Simulation summary

MACE-MPA-0 (machine-learned potential) gives Be2Cd2STe3 (space group P-4m2) a shear modulus (Hill average) of 15.61 GPa, a Young's modulus (Hill average) of 42.44 GPa, an elastic constant C11 of 74.43 GPa, an elastic constant C12 of 25.13 GPa, an elastic constant C13 of 44.79 GPa and an elastic constant C33 of 84.23 GPa.

PET-OMAD-S+D3(BJ) (machine-learned potential) predicts that BaCaS4Sr2 (space group Cmmm) has a shear modulus (Hill average) of 32.81 GPa, a Young's modulus (Hill average) of 81.98 GPa, a highest zone-centre vibration of the computed cell of 255.3 cm⁻¹, an energy of mixing from BaSr3S4 and BaCa3S4 in the Cmmm structure of -8.262 meV/atom, a Poisson's ratio (Hill average) of 0.249 and a longitudinal speed of sound in a polycrystal of 5.034 km/s.

PET-OMat-S (machine-learned potential) predicts that Mg3HgRhNi (space group C2) has a shear modulus (Hill average) of 26.16 GPa, a Young's modulus (Hill average) of 67.40 GPa, a highest zone-centre vibration of the computed cell of 309.2 cm⁻¹, an energy of mixing from Mg4RhNi and Hg4RhNi in the I422 structure of -46.64 meV/atom, a Poisson's ratio (Hill average) of 0.288 and a longitudinal speed of sound in a polycrystal of 3.655 km/s.

PET-MAD-S 1.6+D3(BJ) (machine-learned potential) gives Ga2AlAs3 (space group C222) a shear modulus (Hill average) of 40.48 GPa, a Young's modulus (Hill average) of 101.5 GPa, a Poisson's ratio (Hill average) of 0.254, a Vickers hardness (empirical estimate) of 6.113 GPa, a longitudinal speed of sound in a polycrystal of 5.047 km/s and a transverse speed of sound in a polycrystal of 2.900 km/s.

MACE-MPA-0 (machine-learned potential) gives AlBGaP3 (space group Imm2) a shear modulus (Hill average) of 42.49 GPa, a Young's modulus (Hill average) of 109.7 GPa, a Poisson's ratio (Hill average) of 0.291, a Vickers hardness (empirical estimate) of 6.416 GPa, a longitudinal speed of sound in a polycrystal of 6.741 km/s and a transverse speed of sound in a polycrystal of 3.660 km/s.

SevenNet-0 (machine-learned potential) predicts that Lu2InF7 (space group Cmmm) has a shear modulus (Hill average) of 29.69 GPa, a Young's modulus (Hill average) of 78.60 GPa, a highest zone-centre vibration of the computed cell of 493.4 cm⁻¹, a Poisson's ratio (Hill average) of 0.324, a longitudinal speed of sound in a polycrystal of 4.369 km/s and a transverse speed of sound in a polycrystal of 2.231 km/s.

MACE-MPA-0 (machine-learned potential) predicts that AlCaLa2 (space group P4/mmm) has a shear modulus (Hill average) of 12.91 GPa, a Young's modulus (Hill average) of 33.72 GPa, an elastic constant C11 of 47.82 GPa, an elastic constant C12 of 11.24 GPa, an elastic constant C13 of 26.90 GPa and an elastic constant C33 of 35.90 GPa.

PET-MAD-S 1.6 (machine-learned potential) predicts that ordered Mg0.8Cd0.2Se (space group R3m) has a shear modulus (Hill average) of 17.32 GPa, a Young's modulus (Hill average) of 46.34 GPa, an elastic constant C11 of 75.88 GPa, an elastic constant C12 of 36.15 GPa, an elastic constant C13 of 31.18 GPa and an elastic constant C33 of 80.69 GPa.

MACE-MPA-0 (machine-learned potential) predicts that AlCCo2Fe (space group P4/mmm) has a shear modulus (Hill average) of 107.6 GPa, a Young's modulus (Hill average) of 276.1 GPa, an elastic constant C11 of 404.8 GPa, an elastic constant C12 of 107.2 GPa, an elastic constant C13 of 124.0 GPa and an elastic constant C33 of 384.5 GPa.

PET-OMat-S (machine-learned potential) gives Al3As4In4Sb3 (space group R3m) a shear modulus (Hill average) of 24.52 GPa, a Young's modulus (Hill average) of 62.69 GPa, an elastic constant C11 of 81.50 GPa, an elastic constant C12 of 30.01 GPa, an elastic constant C13 of 26.68 GPa and an elastic constant C33 of 94.79 GPa.

PET-OMAD-S (machine-learned potential) predicts that Ge2HfTa2Zr (space group I4mm) has a shear modulus (Hill average) of 44.08 GPa, a Young's modulus (Hill average) of 120.2 GPa, an elastic constant C11 of 173.0 GPa, an elastic constant C12 of 163.9 GPa, an elastic constant C13 of 93.74 GPa and an elastic constant C33 of 277.1 GPa.

DFT (LDA) gives Li2MgGeTe4 (space group I-4) a shear modulus (Hill average) of 8.95 GPa, a Young's modulus (Hill average) of 24.39 GPa, an elastic constant C11 of 36.96 GPa, an elastic constant C12 of 23.69 GPa and an elastic constant C13 of 26.58 GPa.